First-principles data

At the DFT (LDA) level, GaB2As3 (P6_3mc, #186) ((0001) in-plane biaxial strain of +1%) shows a computed E_g of 0.18 eV.
According to DFT-r2SCAN, SnPtS4 (I4_1md, #109) has a formation energy of -0.20 eV atom⁻¹.
At the MACE-MPA-0 (machine-learned potential) level, Ge5Si7C4 (Pm, #6) shows a frequency of the lowest Γ-point optical mode (negative values denote imaginary frequencies) of 76.33 cm⁻¹.
At the MS2 level, KTlBr2 (R-3m) shows a formation energy of -1.37 eV atom⁻¹.
According to HSE06+D3, ZrSn2PtSe8 (P2/m) (at 1 GPa) has a V/N of 24.6 Å³ per atom.
According to DFT-PBEsol, MnCuCo4Sn2 (P4/mmm, #123) ((001) in-plane biaxial strain of -0.75%) has an ε_zz (z normal to the (001) plane) of 1.312 %.
At the BEEF-vdW level, Ti2SiBiTe2 (P-4m2) shows a frequency of the lowest Γ-point optical mode (negative values denote imaginary frequencies) of 63.93 cm⁻¹.
According to DFT-PBEsol, Sn2GeSi (R-3m) (+1.2% biaxial strain in the (11-20) plane) (remark: doubtful) has an energy relative to the unstrained structure of 2.341 meV atom⁻¹.